{"compound": "ordered Hf0.75Ti0.25O2", "space_group": "#121", "method": "WC", "remark": "doubtful: it includes the strain energy of another functional's geometry", "HfO2–TiO2 mixing energy (P42/nmc endmembers as reference) [meV/atom]": -27.48}